Crystal; Symmetry; Case; Method; Substitution energy [eV]
AlAg3; No. 15; Au incorporated on the Ag sublattice (Au_{Ag}) (next to 8 Ag and 4 Al), 1 of 24 replaced; r²SCAN; -0.4